DFT results

Task: estimate the hybrid DFT (HSE06) result for Ac₂Ge₂O₇ (Fd3̄m) (carriers: holes).
Answer: smallest eigenvalue of the HSE06 hole effective mass tensor 0.99 m0, largest principal hole effective mass (HSE06) 0.99 m0, HSE06 density-of-states hole mass mdh 0.85 m0, assured HSE06 hole DOS effective mass 0.85 m0, valence-band Nv*K* at the HSE06 level 0.8 and assured valence-band Fermi surface complexity factor Nv*K* from HSE06 0.8